Calculated properties

YZrBi in P4/nmm by r2SCAN meta-GGA → density of electronic states g(E) within roughly 0.2 eV on either side of the Fermi level 0.803 states/eV per atom
Gd3ZrO in P-4m2 by HSE06 hybrid DFT → bulk modulus 64 GPa
LaPdMgGa2 in F222 by HSE06 hybrid DFT → E_f -0.70 eV/atom
Ge3SSe2 in C2/c by CAM-B3LYP → average volume per atom 23.9 Å³/atom
Al5P2As2Bi in R3m, -0.5% (0001) biaxial strain by MS0 → calculated VBM–CBM gap 0.00 eV
Ba2InBiO6 in Fm-3m by DFT (PBEsol) → longitudinal sound speed in the polycrystalline material 5.433 km/s, transverse acoustic velocity v_T in polycrystalline form 3.118 km/s, θ_D from elastic constants 417.4 K
SrPdGe3 in I4mm, at 5 GPa by DFT (PBEsol) → average volume per atom 19.2 Å³/atom
In3AlP2As2 in P3m1, uniaxial strain ε = -3% along [1-100] by HSE06 hybrid DFT → calculated minimum vertical band gap 0.995 eV, E(ε) − E(0) 6.770 meV atom⁻¹, uniaxial stress (tension positive) -2.782 GPa